First-principles data

## BiAgCaSr [F-43m]
MACE-MPA-0 (machine-learned potential) results
volume: 30.7 Å³ per atom

## Pt2Nb5Ta3 [Amm2]
HSE results
volume: 17.3 Å³ per atom